DFT results

crystal	space group	case	method	remark	result
reaction Ru(cymene)(chd)* → Ru(chd)* + cymene* on Ru(10-15)	-	chd: 1,3-cyclohexadiene, cymene: p-cymene	r2SCAN+rVV10//rev-vdW-DF2	this method puts whole depositions too far uphill	reaction energy for separately adsorbed reactants and products -0.72 eV
alpha-quartz silica	-	Au_i center, charge +1, atom: Au with 2 O at 2.07 Å, part of the defect	r²SCAN	-	net Bader charge on Au in the ground state 0.51 e
the gas-phase dissociative ionization e⁻ + MoO2Cl(NEt2) → MoO2(NEt2)⁺ + Cl + 2 e⁻	-	-	r2SCAN-D4//ωB97X-D3(BJ)	not checked against measurements	thermodynamic energy threshold E_thr at 0 K 12.15 eV
rhombohedral perovskite lanthanum aluminate	-	As_Al center	r2SCAN with HSE06 band edges	such peaks were too low in GaN	PL band maximum ħω_max for radiative capture of a VBM hole in charge state 0 2.08 eV
3-hexyne adsorbed on amorphous HfO2 with 6.7 OH per nm²	-	molecular adsorption, coverage 0.84 nm⁻²	HSE06-D3//r2SCAN+rVV10	not checked against measurements; one small patch, and a learned potential made the glass	E_slab+ads − E_slab − E_ads,free -1.10 eV
adsorbed H2O on clean ZrN(100)	-	molecular adsorption, coverage 0.73 nm⁻²	r2SCAN+rVV10	the program warned about an electronic state	Bader net charge on the adsorbed molecule or its fragments -0.05 e; adsorbate-induced work function change 0.03 eV
clean Si(001)-(2×1)	-	neutral Ga atom on Si's site, 2.36 nm² slab cell	r2SCAN+rVV10	-	mean bond distance from Ga in the top atomic layer to neighbouring host atoms 2.38 Å; mean distance from Ga in the second atomic layer to its bonded host neighbours 2.41 Å; mean length of the Ga atom's bonds to the host (in the third atomic layer (between the dimer rows)) 2.40 Å; mean length of the Ga atom's bonds to the host (in the third atomic layer (under a dimer row)) 2.56 Å; mean length of the Ga atom's bonds to the host (in the fourth atomic layer (between the dimer rows)) 2.40 Å; mean distance from gallium in the sixth atomic layer to its bonded host neighbours 2.38 Å
first transition state in the aqueous cleavage of the Si-O bond of SiF3-OSO2OH (a cluster model of SiO2 in sulfuric acid) by acid hydrolysis with H3O⁺	-	3 further explicit waters, etchant at 1 mol/L, associative path; at this point: Si-O forms	B3LYP-D4/C-PCM	-	silicon–oxygen separation along the bond to the leaving group 1.639 Å; imaginary frequency (absolute value) 139 cm-1; Si···O distance for the bond being formed 2.244 Å; ∠(forming bond, bond to LG) 79 deg
the reaction CH3C(CH2)CH3* → CH3C(CH)CH3* + H* on Al-terminated Al3Ti(110)	-	-	rev-vdW-DF2	not checked against measurements	reaction energy for separately adsorbed reactants and products 0.13 eV
O vacancy near the interface of amorphous Al2O3 on the (001) surface of bixbyite In2O3	-	1.9 Å from interface 2 in a-Al2O3, coordinated by 3 Al	HSE06	one site in one model; shallow levels aren't counted; a lower structure may be missing	charge state q of lowest formation energy for EF from VBM to CBM of bixbyite In2O3 2 e
clean CaO(100)	-	reaction Ca* + 2 Hacac(g) → Ca vacancy holding 2 H + Ca(acac)2(g) at a top Ca atom (originally bonded to 5 O), lateral cell area of 1.37 nm²	RPBE//r2SCAN+rVV10	r2SCAN+rVV10 missed its lab check on which materials etch	overall reaction energy per removed atom -0.82 eV
scission of the Si-N bond of SiH(OH)2-NHSiH3 (a Si3N4 model cluster) by HF2⁻ in aqueous solution	-	3 added explicit waters, c(etchant) = 1 mol/L, along the associative path	r2SCAN-D4/SMD//B3LYP-D4	this method missed its lab check; in ωB97M-V/SMD it lies below a neighboring minimum, so is no barrier from that side	G(TS3, Si-N breaking) − ΣG(isolated reactants) at 25 °C -19.8 kJ/mol
wurtzite AlN with Sb on 16.7% of the cation sites	-	stress-free, one quasi-random Al40Sb8N48 cell	r2SCAN+rVV10	not checked against measurements	a-axis lattice parameter 3.186 Å; cell length c 5.131 Å
C2H3O3⁻ binding to [Fe(H2O)6]³⁺ in water to give [Fe(C2H3O3)(H2O)4]²⁺ with release of 2 H2O	-	ligand, in any protonation state: glycolate	ωB97M-V/SMD//B3LYP-D4 with 12 explicit outer waters	this method missed its lab check; the method's mean absolute error on like measurements is 1.8 log units	log K for binding at 25 °C 4.9; standard Gibbs free energy of reaction at 25 °C -28.0 kJ/mol
interstitial F in amorphous Ga-Zn oxide (Ga:Zn = 2:1)	-	at a site where it rests at charge -1 as a fluoride ion, with F bonded to Zn at 2.04 Å, Zn at 2.09 Å, Zn at 2.27 Å, Zn at 2.39 Å, Fermi level at the conduction band minimum, against ½F2	HSE06 (relaxed in HSE06)	a learned potential made the glass; not checked against measurements; one site in one model	formation energy in charge state -1 -3.78 eV
β-Si3N4	P63/m	C on Si's site next to a vacancy of Si, charge 0, spin 1, about C1 symmetry, nucleus: Si with 4 N at 1.72 to 1.74 Å, 1.72 Å from the atom with the most spin	HSE06	the ground state is unsure; the isotropic part lacks core polarization	weakest principal silicon-29 hyperfine coupling 13.0 MHz; middle principal silicon-29 HFC value by magnitude 15.0 MHz; largest-magnitude principal value of the ²⁹Si hyperfine tensor 15.3 MHz
bare TiN(100) versus amorphous HfO2 with 6.7 OH per nm²	-	initial uptake of tetrakis(dimethylamido)hafnium after the inhibitor bis(dimethylamino)dimethylsilane (100 Pa; a full layer wherever it stays), under 10 Pa of precursor	transition-state theory on optB88-vdW//r2SCAN+rVV10 (no better than guessing on published processes)	r2SCAN+rVV10 missed its lab check on sticking probabilities; first steps on ideal surfaces, not a film's selectivity; one patch of a glass that a learned potential made; the limits are for a further step that takes 1 s or no time; this approach missed its lab check on selectivity; uptake on HfO2 is rough; uptake on TiN(100) is rough	lower bound on log₁₀(r_TiN(100)/r_HfO2) at 150 °C -26.1; lower bound on log₁₀(r_TiN(100)/r_HfO2) at 250 °C -23.6; lower bound on log₁₀(r_TiN(100)/r_HfO2) at 350 °C 8.4; upper end of the estimated range of log10 of the TiN(100)-to-HfO2 uptake rate ratio at 150 °C -17.2; upper end of the estimated range of log10 of the TiN(100)-to-HfO2 uptake rate ratio at 250 °C -13.8; upper end of the estimated range of log10 of the TiN(100)-to-HfO2 uptake rate ratio at 350 °C 13.3
Al(CH3CH(CH2)CH3)3Br adsorbed on Al/Sc-terminated Al3Sc(111)	-	-	rev-vdW-DF2	this method missed its lab check	E_f (vs. Al(s), HBr(g), CH4(g), H2(g)) 4.73 eV
reaction RhCp(CO)2* → Rh(cyclo[CCHCHCHCH])(CO)2* + H* on Rh(211)	-	-	rev-vdW-DF2	this method puts whole depositions too far uphill; a bond is so stretched that an adsorbate may be little more than its pieces	reaction energy for separately adsorbed reactants and products 0.12 eV
La,H-codoped monoclinic ZrO2 (P21/c) with La on 6.25% of cation sites and H on 3.12% of anion sites	-	fully relaxed, single Zr30La2O62H2 SQS	r2SCAN+rVV10	-	Born effective charge Z* of La (average) 4.21 e; Born effective charge Z* of Zr (average) 5.28 e; Born effective charge Z* of O (average) -2.66 e; Born effective charge Z* of H (average) -0.95 e
zinc oxide (ZnO)	-	V_Zn center, charge -1, spin 1/2, about Cs symmetry, nucleus: Zn with 4 O at 1.96 to 1.98 Å, 3.56 Å from the atom with the most spin	r2SCAN on HSE06 geometries	the isotropic part lacks core polarization	isotropic hyperfine coupling constant of ⁶⁷Zn -3.44 MHz; axial component (A∥ − A_iso)/2 of the ⁶⁷Zn hyperfine tensor -0.35 MHz
C occupying one Si site near the interface between (1-100)-oriented 4H-SiC and its SiO2 overlayer	-	1.1 Å into the 4H-SiC from interface 1, at a site bonded to 3 C + 1 O	HISS	one site in one model; shallow levels aren't counted; includes a wider rearrangement of the stack; its rebonding leaves an atom further out short of a bond	stable charge state in the p-type limit (EF at the top of the 4H-SiC valence band) 2 e; equilibrium charge state at EF = EC in 4H-SiC 0.00 e
V2CAs MAX phase	-	r²SCAN geometry	r2SCAN + SOC + Boltzmann transport with a constant mean free path	the same calculation in r2SCAN missed its lab check	ordinary low-field Hall coefficient RH for B ∥ a at 295 K (negative for electrons) -1.00 ×10⁻¹⁰ m³/C; 295 K low-field ordinary Hall coefficient (B along c, electrons negative, holes positive) -2.81 ×10⁻¹⁰ m³/C; orientation-averaged normal Hall coefficient at 295 K (low field, negative for n-type conduction) -1.60 ×10⁻¹⁰ m³/C
aluminum nitride (AlN)	-	Pt_Al center, uncharged, 3 unpaired electrons per defect, mean over crystal directions	HSE06 (partly with r2SCAN force constants) + T-matrix and Boltzmann transport	the same calculation in r2SCAN missed its lab check; leaves out scattering by the defect's spin or reorientation	threshold defect concentration (10% decrease in lattice thermal conductivity κ_lat, 300 K) 2.1e+18 cm^-3; threshold defect concentration (50% decrease in lattice thermal conductivity κ_lat, 300 K) 4.7e+19 cm^-3